compound, symmetry, functional, N(E) within ~0.2 eV of EF [states/eV per atom]
LaCuGe2Si, "I4mm, no. 107", MS0, 0.329